Calculations on TiAl3O6 (space group R3, rhombohedral) with WC (remark: doubtful: it includes the strain energy of another functional's geometry) yield a formation energy of -2.96 eV per atom.

Calculations on the (11-20) Si2CGe surface (space group P3m1, trigonal) (3.4-Å-thick slab) with DFT (PBEsol) yield a surface energy σ of 0.49 J/m².

Calculations on a freestanding sheet of Bi2Te2S (space group R3m, rhombohedral) (3L) with DFT-LDA (remark: doubtful) yield an ionization potential of 4.40 eV.

Calculations on CsKSe (space group F-43m, cubic) with SevenNet-0 (machine-learned potential) yield a formation energy of -1.07 eV per atom.